SCAN+rVV10 predicts that NiSbAs (space group Pmn2_1, no. 31) has a density of electronic states g(E) within roughly 0.2 eV on either side of the Fermi level of 0.391 states/eV per atom.
PBEsol predicts that Mg3IrAu2 (space group P4/mmm, no. 123) has a density of electronic states g(E) within roughly 0.2 eV on either side of the Fermi level of 0.299 states/eV per atom.
HSE06 gives a (10-10)-oriented MgLaCu surface (space group P-62m, no. 189) (slab thickness = 6.6 Å) a density of electronic states g(E) within roughly 0.2 eV on either side of the Fermi level of 0.566 states/eV per atom.
MS-PBEl gives a (100) surface slab of LaIrGeN (roughly 10 angstroms thick, using the ordered phase's crystallographic axes, outermost iridium atoms replaced by palladium) a density of electronic states g(E) within roughly 0.2 eV on either side of the Fermi level of 0.384 states/eV per atom.
r2SCAN gives Nb4GaC2P (space group P-6m2, no. 187) a density of electronic states g(E) within roughly 0.2 eV on either side of the Fermi level of 0.359 states/eV per atom.
r²SCAN+SOC gives a (110)-oriented Mg2PdBi surface (space group P4/mmm, no. 123) (slab thickness = 4.6 Å) a density of electronic states g(E) within roughly 0.2 eV on either side of the Fermi level of 0.265 states/eV per atom.
r²SCAN+SOC predicts that a (100)-oriented YRh3P surface (space group I4mm, no. 107) (slab thickness = 7.9 Å) has a density of electronic states g(E) within roughly 0.2 eV on either side of the Fermi level of 0.522 states/eV per atom.
r2SCAN predicts that a (101)-oriented YCu4Al2 surface (space group I4/mmm, no. 139) (slab thickness = 7.9 Å) (remark: doubtful) has a density of electronic states g(E) within roughly 0.2 eV on either side of the Fermi level of 0.335 states/eV per atom.
BEEF-vdW predicts that a (110)-oriented Zr4AgZn surface (space group P4/mmm, no. 123) (slab thickness = 6.9 Å) has a density of electronic states g(E) within roughly 0.2 eV on either side of the Fermi level of 1.388 states/eV per atom.
HSE06 gives a (101) surface slab of CoAu5 (thickness ≈ 11 Å, indexed as {331} in the underlying cubic cell, Ni substituted for the outermost Au) a density of electronic states g(E) within roughly 0.2 eV on either side of the Fermi level of 0.282 states/eV per atom, a spin polarisation near the Fermi level of -11.42 % and a largest local magnetic moment (spin contribution) of 2.378 Bohr magnetons.
r2SCAN predicts that VAu (space group P2_1/m, no. 11) has a density of electronic states g(E) within roughly 0.2 eV on either side of the Fermi level of 0.774 states/eV per atom, a mean Fermi speed of 3.245 10⁵ m/s, a VRH shear modulus G of 16.36 GPa, a Young's modulus (Voigt–Reuss–Hill average) of 47.56 GPa, a Voigt-Reuss-Hill Poisson ratio ν_VRH of 0.453 and a longitudinal wave velocity of the polycrystalline aggregate of 3.804 km s⁻¹.
MS1 predicts that BaMnP (space group P4/nmm) has a density of electronic states g(E) within roughly 0.2 eV on either side of the Fermi level of 0.456 states/eV per atom, a spin polarisation near the Fermi level of -8.80 % and a largest local magnetic moment (spin contribution) of 1.825 Bohr magnetons.